crystal & symmetry & case & functional & remark & result \\
\hline
palladium cluster (n = 5) on a bare ZrN(100) substrate & - & no chemical reaction with the support & r2SCAN+rVV10 & this method missed its lab check; the program warned about an electronic state & energy difference between heaped or upright and flat-lying structures (former minus latter) -0.43 eV \\
ordered Hf$_{0.5}$Zr$_{0.5}$O$_2$ & Pc & defect pair of an yttrium atom occupying a hafnium lattice site and a tungsten atom occupying a hafnium lattice site, polar orthorhombic phase, Hf and Zr in alternate (001) planes, charge 0, spin 1/2, about C1 symmetry, nucleus: Zr with 7 O at 2.03 to 2.27 Å, 3.49 Å from the atom with the most spin & PBEsol on HSE06 geometries & not checked against measurements & ⁹¹Zr quadrupole coupling constant C$_Q$ 23.3 MHz \\
c-BN & - & nitrogen vacancy, net magnetization 1 μB (q = 0), 0 μB (q = -1) & HISS & a lower electronic state was found; such values missed their lab check & vertical electron photoionization energy of the defect in charge state -1 3.32 eV; vertical optical emission energy, defect to valence band, charge -1 before capture 3.33 eV \\
F at an interstitial site in amorphous Ga-Zn oxide (Ga:Zn = 1:2 at. ratio) & - & at a site where it rests at charge -1 as a fluoride ion, with F bonded to Zn at 2.05 Å, Zn at 2.05 Å, Zn at 2.09 Å, Zn at 2.44 Å, Fermi level at the conduction band minimum, against ½F2 & DFT-r2SCAN & a learned potential made the glass; not checked against measurements; one site in one model & E^f (q = -1) -3.44 eV \\
antipolar orthorhombic (Pbca) Hf0.25Zr0.75O2 with Sc on 12.5% of the cation sites and compensating vacancies on 3.12% of the O sites & - & stress-free, one quasi-random Zr21Hf7Sc4O62 cell & HSE06 on r2SCAN+rVV10 geometries & not checked against measurements & highest occupied level relative to that of the polar Pca2_1 phase, aligned at the anions -0.10 eV; CBM relative to the polar Pca21 phase's CBM, anion-aligned -0.08 eV \\
[AsO(C$_2$H$_3$O$_2$)$_2$(OH)$_2$]- (solvent: water) & - & trigonal bipyramidal, singlet, ligand bound by 2 carboxyl O; ligand, in any protonation state: acetate & ωB97M-V/SMD//B3LYP-D4 with no outer waters & - & ε$_{HOMO}$ -10.293 eV; energy of the lowest unoccupied molecular orbital (which may be diffuse) 0.781 eV; solvation energy from a continuum solvent model -265.1 kJ mol⁻¹; dipole moment about the center of mass 2.66 D \\
a-In-Zn-O (cation ratio In:Zn = 5:1) & - & In atom (bonded to 6 O; 3.71 Å from the defect) at an O vacancy with one H 2.8 Å away (charge -1; as H on metal; the missing O was bonded to 2 In and 1 Zn; the metals nearest to the vacant site are In at 1.8 Å, Zn at 1.9 Å, In at 2.5 Å, Zn at 2.7 Å and In at 3.6 Å) & HSE06 on r2SCAN geometries & such values missed their lab check, which had only other elements; a learned potential made the glass; it may ionize in a larger cell; metals trap two of the electrons, and in HSE06 such forms are almost never as stable as charge +1 & ¹¹⁵In C_Q -239 MHz \\
Mo(CH2CHCH2)Cp(CO)2 adsorbed on Mo(321) precovered with 10.8 H per nm² & - & 1.67 nm² cell & rev-vdW-DF2 & this method missed its lab check on clean surfaces; an adsorbate's ring lies on the surface, and has nearly left its metal & chemisorption or physisorption energy (negative if bound) -3.06 eV \\
hydroxyl-covered monoclinic HfO$_2$($\bar{1}$11) with OH densities of 2.3 nm⁻² (terminal) and 2.3 nm⁻² (bridging) & - & surface Hf atom (bonded to 6 O, and to Cl of the adsorbate; 1.8 Å below the adsorbate-free surface's top heavy atom) beside intact adsorbed SiMe2Cl2, at a coverage of 0.76/nm² & HSE06 ΔSCF on r2SCAN+rVV10 geometries & its lab check passed, but had no case like this; partly dissociated, with a bond stretched by over 18%; its calibration, in a metal, may not carry over; at best metastable, as a reacted form is lower; less sure for a transition metal in a compound & Hf 4f7/2 core ionization energy (relative to the vacuum level of the surface with no adsorbate, calibrated using one experimental peak) 21.40 eV \\
gas-phase dissociative ionization e⁻ + Zr(OMe)3(SMe) → Zr(OMe)3 + SMe⁺ (rearranged) + 2 e⁻ & - & - & ωB97M-V//ωB97X-D3(BJ) & not checked against measurements & thermochemical threshold at 0 K 11.48 eV \\
Ge on 1L 1T-HfS$_2$ (one adsorbed atom) & - & - & HSE06+D3(BJ)//r2SCAN+rVV10 & not checked against measurements; the program warned about an electronic state; may depend on the cell and k-mesh & adatom binding energy relative to the free atom (negative = bound) -1.911 eV \\
Ga1 N1 & P6$_3$mc & recoiling Ga atom, wurtzite phase, 51.4 eV PKA bonded to 4 N, 192 atoms, T = 0 K, launched ~3° off [000$\bar{1}$] and 69° off the vector to a bonded neighbor, aimed to miss the N atom 3.2 Å ahead by 0.2 Å, one MD run & r2SCAN molecular dynamics & - & excess potential energy over the defect-free crystal at t = 5.66 fs 2.14 eV; excess potential energy over the defect-free crystal at t = 7.57 fs 3.23 eV; excess potential energy over the defect-free crystal at t = 11.44 fs 6.42 eV; excess potential energy over the defect-free crystal at t = 17.5 fs 19.43 eV; excess potential energy over the defect-free crystal at t = 26.08 fs 30.28 eV; excess potential energy over the defect-free crystal at t = 38.18 fs 17.48 eV \\
GeSe$_2$ in the amorphous state & - & reaction Ge-Se + H2O → Ge-OH + H-Se of one molecule with one Ge-Se bond, one representative site, d(Ge–Se) = 2.4 Å, ∠Ge–Se–Ge = 101°, attacked Ge bound to 4 Se, leaving Se to 2 Ge & PBE0-D3(BJ) on r2SCAN+rVV10 geometries & barely checked against measurements; a learned potential made the glass; probably about 0.2 eV too low, to judge by coupled cluster on molecules; the highest of 2 saddles & reaction barrier measured from the free molecule and the empty glass 1.08 eV; activation energy relative to the molecule's lowest-energy state next to the bond 1.44 eV \\
diamond(100)-(2×1), with one H on each dimer atom, after replacing 1.0 H per nm² by Cl & - & removal of one surface atom as CCl(g), 1.01 nm² cell & RPBE//r2SCAN+rVV10 & not checked against measurements; an upper bound & removal energy at the easiest site found, with any ligands taken from the surface 8.14 eV \\
C absorbed interstitially just beneath the RuAl(110) surface with Al/Ru termination & - & C coverage of 1.3 atoms/nm², most favorable site at most 2.15 Å beneath the surface & rev-vdW-DF2 & - & vibrational wavenumber of C in the frozen host (lowest of its three modes) 496 cm-1; vibrational wavenumber of C in the frozen host (intermediate mode of three) 530 cm-1; largest of the three carbon vibration frequencies in the rigid-lattice approximation 675 cm-1 \\
Ga1 P1 & - & phosphorus vacancy, net magnetization 1 μB (q = +2), 0 μB (q = +1) & DD-r2SCAN & one charge is never the lowest (negative U); such values missed their lab check & vertical emission energy for radiative capture of an electron by the defect in charge state +2 1.66 eV; vertical photoionization energy for hole emission from charge state +2 0.70 eV \\
4H-SiC & - & defect pair of a vanadium atom occupying a silicon lattice site and a phosphorus atom occupying a carbon lattice site, 4H polytype, charge +2, on the C site with 4 Si at 1.89 Å and the Si site with 4 C at 1.88 to 1.89 Å, atom: V with 4 C at 1.90 to 2.31 Å, 1 P at 2.34 Å and 3 Si at 2.62 to 2.63 Å, part of the defect & r2SCAN ΔSCF & such values missed their lab check, which had only other elements & V 2p core-level binding-energy shift relative to vanadium (V) on the Si site at charge +1 0.11 eV; initial-state term of the V 2p core-level shift with respect to vanadium (V, not a vacancy) on an Si site at charge +1 0.21 eV; final-state relaxation contribution to the V 2p CLS, referenced to V (vanadium, not a vacancy) on a Si site in charge state +1 -0.10 eV \\
hydroxylated monoclinic ZrO$_2$($\bar{1}$11) at 2.3 terminal OH nm⁻², 2.3 bridging OH nm⁻² and 2.3 H$_2$O nm⁻² & - & etch step *Zr + *OH + HI(g) → *Zr-I + H2O(g) (HI turning OH into H2O), in-plane cell area of 1.33 nm² & r2SCAN+rVV10 & - & zero-point energy correction to the reaction energy from separated reactants to separated products 0.05 eV \\
non-crystalline In–Ga–Zn oxide with [In]:[Ga]:[Zn] = 5:1:3 & - & O atom (bonded to 4 In; 3.95 Å from the defect) at an O vacancy (charge 0; the missing O was bonded to 3 In and 1 Zn; nearest metals Zn at 1.7 Å, In at 2.0 Å, In at 2.2 Å, In at 2.8 Å and Zn at 3.0 Å) & DFT-r2SCAN & such values missed their lab check; a learned potential made the glass; it may ionize in a larger cell & ¹⁷O quadrupole coupling constant (C_Q) -2.28 MHz; EFG tensor asymmetry 0.77 \\
thermal ALD of RuSi on Ru/Si-terminated CsCl-type RuSi(110) from Ru(C6H6)(chd), then SiCl4, then H2 & - & doses: 10 Pa for 2 s then 100 Pa for 10 s then 100 Pa for 10 s, with 5 s purges, chd: 1,3-cyclohexadiene & a mean-field microkinetic model on rev-vdW-DF2 (worse than guessing on published processes) & this model missed its lab check; growth from the precursor alone may be false; the model has no sink for the precursor's carbon, so any that stays limits growth; some by-products' volatility is assumed; no growth of RuSi; that may be false, as this functional puts deposition too far uphill & net Ru GPC at 200 °C 0.00 atoms/nm²; net Si GPC at 200 °C 0.00 atoms/nm² \\
clean α-Al$_2$O$_3$(1$\bar{1}$02) & - & S atom (bonded to H and C, and to Al of the surface; donating an H bond to O) of intact adsorbed EtSH, at a coverage of 0.82/nm² & PBEsol ΔSCF on r2SCAN+rVV10 geometries & its lab check passed, but had no case like this; at best metastable, as a reacted form is lower & S 2p3/2 core ionization energy (relative to the vacuum level of the surface with no adsorbate, calibrated using one experimental peak) 168.80 eV \\
bare InP(110) & - & surface In atom (bonded to 3 P, and to O of the adsorbate; 0.5 Å below the adsorbate-free surface's top heavy atom) beside intact adsorbed HCOOH, coverage 0.68 per nm² & r2SCAN ΔSCF on r2SCAN+rVV10 geometries & its lab check passed, but had no case like this & binding energy offset of the indium 3d5/2 photoemission peak from the substrate's own peak 0.14 eV; ΔBE_initial(In 3d5/2) vs. substrate peak -0.13 eV; core-hole screening contribution to the In 3d5/2 BE shift relative to the substrate signal 0.27 eV \\
diffusion of the pair of substitutional Cl and a vacancy on Si sites along the (112)[1-10] symmetric tilt grain boundary in C11b WSi2 & - & - & DFT-r2SCAN & not checked against measurements & migration barrier along [1$\bar{1}$0] 1.99 eV; migration barrier along [11$\bar{1}$] 3.17 eV; minimum migration barrier over directions, relative to the bulk value 0.42 eV; migration barrier in the easiest direction minus the bulk's, plus the segregation energy -2.00 eV \\
a-In-Ga-O (cation ratio In:Ga = 3:1) & - & Ga atom (bonded to 4 O; 3.00 Å from the defect) at interstitial H (charge +1; as a hydroxyl; nearest metals Ga at 2.5 Å, In at 2.5 Å, Ga at 2.7 Å, In at 2.7 Å and Ga at 3.0 Å) & DFT-r2SCAN & such values missed their lab check; a learned potential made the glass; includes a lasting rearrangement of the glass & ⁷¹Ga quadrupolar coupling constant C_Q 12.2 MHz; EFG tensor asymmetry 0.36 \\